Mg$_{2}$Al$_{2}$Se$_{4}$S (#156) | rev-vdW-DF2 | ρ$_{calc}$ 3.64 g/cc | E$_{compound}$ − E$_{competing}$ phases 13 meV atom⁻¹
CuBeGaSe$_{3}$ (#8) | r2SCAN | ρ$_{calc}$ 5.20 g/cc | E$_{compound}$ − E$_{competing}$ phases 27 meV atom⁻¹ | atomization energy per atom 3.69 eV atom⁻¹
Bi2FeTe4 (Pnma) | r2SCAN | ρ$_{calc}$ 7.31 g/cc | E$_{compound}$ − E$_{competing}$ phases 122 meV atom⁻¹ | atomization energy per atom 2.73 eV atom⁻¹
Fe$_{23}$O$_{25}$ (#2) | r2SCAN+U | ρ$_{calc}$ 5.63 g/cc | E$_{compound}$ − E$_{competing}$ phases 46 meV atom⁻¹; vs experiment: Fe0.92O (alloy, wustite, NaCl type, Fm-3m): density 5.624 g/cm³
BaAu$_{5}$Si$_{2}$ (#62) | r2SCAN | ρ$_{calc}$ 11.68 g/cc | E$_{compound}$ − E$_{competing}$ phases -54 meV atom⁻¹ | atomization energy per atom 4.00 eV atom⁻¹ | DOS at E$_{F}$ 0.28 per eV per atom
GaNb4S8 (F-43m) | r2SCAN | ρ$_{calc}$ 4.59 g/cc | E$_{compound}$ − E$_{competing}$ phases 22 meV atom⁻¹ | atomization energy per atom 5.21 eV atom⁻¹
BaSi7P10 (P1) | r2SCAN | ρ$_{calc}$ 2.88 g/cc | E$_{compound}$ − E$_{competing}$ phases -41 meV atom⁻¹ | atomization energy per atom 4.19 eV atom⁻¹
BaSe$_{3}$ (#113) | r2SCAN | ρ$_{calc}$ 5.36 g/cc | E$_{compound}$ − E$_{competing}$ phases -20 meV atom⁻¹ | atomization energy per atom 3.65 eV atom⁻¹; vs experiment: density 5.52 g/cm³ (BaS3 type, X-ray powder diffraction)